Calculations on the band of the bend of OH bonded to two Zn (one mode per cell) at the reacting site after the step O-H* + O-SiH3* → (O)2SiH2* + H2 (earlier: SiH3(NiPr2) binds at O-H and loses NiPr2 as HNiPr2) on amorphous InGaZnO4 slab bearing 6.9 OH per square nanometer of surface (1.2 nm² cell) with PBEsol (remark: not checked against measurements; one small patch, and a learned potential made the glass; the product may have lower forms) yield an absolute IR intensity A per cell (E-field perpendicular to the surface) of 3.8 km/mol.
Calculations on the band of the symmetric Ir-O stretch of O bonded to two Ir and Ru (one mode per cell) at the reacting site after the step RuCp2 → Ru(C5H5)* + C5H5* on (2×2)-O/Ir(111), 0.25 ML in fcc hollow sites (1.0 nm² cell) with PBEsol (remark: not checked against measurements; the product may have lower forms) yield an absolute IR intensity A per cell (E-field perpendicular to the surface) of 0.1 km/mol.
With PBEsol, we obtain for the band of the bend of OH bonded to Si (the 2nd highest in wavenumber of 3 such; one mode per cell) at the reacting site before the step Mg-O-H* + HfCl4 → Mg-O-HfCl3* + HCl (earlier: MgCp2 binds at O-H and loses Cp as CpH, then H2O replaces the grafted group's Cp with OH, releasing CpH) on α-cristobalite SiO2(101) with 4.9 single silanols per nm² (1.6 nm² cell) (remark: not checked against measurements; other bonds also changed, which the equation doesn't show) an absolute IR intensity A per cell (E-field perpendicular to the surface) of 13 km/mol.
With PBEsol, we obtain for the band of the Hf-N stretch of N bonded to two C and Hf (mixed with the torsion of CH3 bonded to N; one mode per cell) at the reacting site after the step N-H* + Hf(NMe2)4 → N-Hf(NMe2)3* + HNMe2 on amorphous Si3N4 surface carrying 4.3 × 10¹⁴ NH2/cm² and 4.3 × 10¹⁴ NH/cm² (1.2 nm² cell) (remark: not checked against measurements; one small patch, and a learned potential made the glass; the product may have lower forms; less sure, as it couples to atoms that were held; rough, from few k-points) an integrated IR absorption intensity per cell, summed over both in-plane polarisations of 0.2 km/mol.